compound & space group & system & method & remark & result & experiment \\
\hline
tetragonal ordered InP$_{0.5}$As$_{0.5}$ & I-42d & (1 1 0) surface, slab thickness = 6.3 Å & DFT-PBEsol & - & calculated bandgap energy 0.42 eV & - \\
stishovite (SiO$_2$) & P4$_2$/mnm & (1 0 0) surface, slab thickness = 4.2 Å & MACE-MPA-0 (machine-learned potential) & - & surface energy γ 0.96 J m⁻² & SiO2 (amorphous): mean surface energy 0.259 J/m² (296 K, surface in air, HF solution calorimetry) \\
vacancy-ordered double perovskite Rb$_2$TiCl$_6$ & - & (1 1 1) surface, slab thickness = 17.7 Å & DFT (LDA) & - & electron affinity (EA) 4.78 eV & - \\
monoclinic W$_2$MoS$_6$ & Cm & - & SevenNet-l3i5 (machine-learned potential) & doubtful: it includes the strain energy of another functional's geometry & enthalpy of formation -0.83 eV atom⁻¹ & - \\
Cd3F2Br4 & I4/mmm & - & HSE06@PBE & - & calculated smallest valence-to-conduction band gap at the same k-point 2.783 eV & - \\
Ni & Fm-3m & (001) surface, 8.8 Å film & SevenNet-0 (machine-learned potential) & - & surface energy γ 1.98 J m⁻² & Ni (Fm-3m): mean surface energy 1.82 J/m² \\
hexagonal SrCuSb & P6$_3$/mmc & - & DFT-PBEsol & doubtful & D(E) averaged from about 0.2 eV below to about 0.2 eV above E$_F$ 0.089 states/eV per atom & - \\
rock-salt TiC & Fm-3m & (1 1 0) surface, slab thickness = 15.3 Å & WC & doubtful: it includes the strain energy of another functional's geometry & surface energy γ 3.91 J m⁻² & TiC (Fm-3m): mean surface energy 1.19 J/m² (polycrystal) \\
ScZnAlO4 & R3m & (11-20) surface, 6.5 Å film & HSEsol & - & calculated smallest valence-to-conduction band gap at the same k-point 4.183 eV & - \\
In6Se5S & - & sheet & DFT (LDA) & - & calculated bandgap energy 1.69 eV & - \\
In3Al2GaN6 & Cm & - & PBE+D3(BJ) & - & reciprocal of the direction-averaged inverse hole effective mass 0.395 m0; InGaN$_2$–InAlN$_2$ mixing energy (Cm endmembers as reference) -5.407 meV/atom & - \\
trigonal TaSiC$_2$ & P3m1 & neutral Si vacancy defect, 36-atom cell, chemical potentials of the pure elements & DFT-PBEsol & - & energy of formation 3.70 eV & - \\